Calculated properties

Crystal; Symmetry; System; Method; Surface energy γ [J/m2]
A15 AsV3; Pm-3n; (310) slab; r²SCAN; 2.51
monoclinic Ba3Cu4Sb4; C2/m; (601) slab; r²SCAN; 0.52
cubic Al2Pd; Fm-3m; (110) slab; r²SCAN; 1.39
hexagonal AlN2Zr4; P6_3/mmc; (0001) slab; r²SCAN; 1.97
tetragonal GePPt5; P4/mmm; (101) slab; r²SCAN; 0.89
LaSb3Se6; P21/m; (10-2) surface; r²SCAN; 0.14
tetragonal Th2Tl; I4/mcm; (211) slab; r²SCAN; 1.07
tetragonal As4CdGe2Zn; I-4; (121) slab; r²SCAN; 0.65
triclinic Ag6Mo10O33; P-1; (010) slab; r²SCAN; 0.15
tetragonal CaCu2Sn2; P4/nmm; (110) slab; r²SCAN; 0.89
rhombohedral PbSnTe2; R-3m; (10-14) slab; r²SCAN; 0.21
hexagonal PbPdPr; P-62m; (11-21) slab; r²SCAN; 0.89
rhombohedral AgIn2Li2; R-3m; (01-12) slab; r²SCAN; 0.61
cubic barium plumbate; Pm-3m; (211) slab; r²SCAN+rVV10; 1.22
orthorhombic CoNiZr2; Amm2; (001) slab; r²SCAN; 1.61
hexagonal Ge4HfNi6; P-6m2; (30-31) slab, non-spin-polarized; r²SCAN; 1.57